- Hf2N2Se (space group Immm): HISS computed widest band gap in the vicinity of the Fermi level 3.496 eV, computed gap between the highest occupied and lowest unoccupied levels 3.496 eV
- rock-salt TiC (space group Fm-3m), Ge substituting for Ti, 1 in 16: HSE06 ΔE_sub 6.35 eV
- Hf3Mo2Pd (space group Cmmm), (010) surface, 6.9 Å film: HSE06 electron work function 4.56 eV
- Sn₂PbTe₃(100) surface (space group Immm, No. 71), film thickness 9.0 Å: WC ionization potential 4.46 eV
- Nb₂ScB₄(010) surface (space group Immm, No. 71), film thickness 8.4 Å: PBEsol electron work function 4.25 eV
- ScPd2AgGa2 (space group P-3m1), (11-20) surface, 8.8 Å film: r²SCAN N(E) within ~0.2 eV of EF 0.455 states/eV per atom
- Cr₂MnTeO₈(100) surface (space group Cmmm, No. 65), film thickness 9.5 Å: MACE-MPA-0 (machine-learned potential) (remark: not the ground state) specific surface energy 1.18 J/m^2
- InAl2BP4 (space group R3m), Sn substituting for Al (site 1 of 2), 1 in 8: vdW-DF-cx (remark: doubtful: it includes the strain energy of another functional's geometry) ΔE_sub 1.95 eV
- Na6OTe2 (space group P-3m1): MACE-MPA-0 (machine-learned potential) volume per atom 23.6 Å^3/atom
- Mo₂Tl₂BaO₈ (space group R3̄m, No. 166): r²SCAN me* 1.61 mₑ
- Zr2N2S (space group P-3m1), (11-20) surface, 3.6 Å film: HSE03 ionization potential 5.12 eV
- Hf5Mo5Ge6 (space group P321), neutral Mo-on-Hf antisite (8-fold site), 32-atom cell: OFR2 N(E) within ~0.4 eV of EF 0.682 states/eV per atom
- Pd₆FeHf (space group P4/mmm, No. 123), neutral antisite Fe on the Pd sublattice (next to 4 Hf and 8 Pd), supercell size: 32 atoms, reference: pure elements: PBEsol E_form 1.39 eV
- In₄AgPd₃Ba₂ (space group C222, No. 21), Pb-for-In substitution (site 2 of 3), 1/12 substitution: PBEsol N(E) within ~0.4 eV of EF 0.568 states/eV per atom
- delafossite LaCuO2 (space group R-3m), In substituting for Cu, 1 in 8: HSE06 computed widest band gap in the vicinity of the Fermi level 1.761 eV, computed gap between the highest occupied and lowest unoccupied levels 1.761 eV
- TiSnO₃ (space group Pm, No. 6), Bi-for-Sn substitution, 1/6 substitution: mBJ M_tot per cell 1 μ_B, maximum site-projected spin moment 0.268 μ_B
- K4Na2AsBi (space group P-6m2): r2SCAN+D3(BJ) computed widest band gap in the vicinity of the Fermi level 0.369 eV, computed gap between the highest occupied and lowest unoccupied levels 0.369 eV
- Bi₄CuAu₅(110) surface (space group I4, No. 79), film thickness 12.1 Å: MACE-MPA-0 (machine-learned potential) specific surface energy 0.32 J/m^2
- Hf2Co3Al (space group P63/mmc), (10-10) surface, 4.3 Å film: HSE06 (remark: doubtful: the cells may be in different spin or electronic states, so their differences needn't come from the stated change) electron work function 3.65 eV
- InZnRhSr(112̄0) surface (space group R3m, No. 160), film thickness 4.4 Å: HSEsol (remark: doubtful: it includes the strain energy of another functional's geometry) specific surface energy 0.84 J/m^2
- AlNi₄Nb (space group F4̄3m, No. 216): LDA computed band-gap energy 0.00 eV
- CaO3 (space group Aea2), (100) surface, 11.3 Å film: HSE06 specific surface energy 0.54 J/m^2
- PtSrAs, thin film exposing the (112̄0) face, roughly 11 angstroms thick, using the ordered phase's crystallographic axes: MS1 N(E) within ~0.2 eV of EF 0.430 states/eV per atom
- Ni₅PdFe₄Mn₂ (space group P2/m, No. 10): PBEsol+DMFT maximum PM-phase persistent d-shell moment 3.185 μ_B, max. instantaneous d moment 3.438 μ_B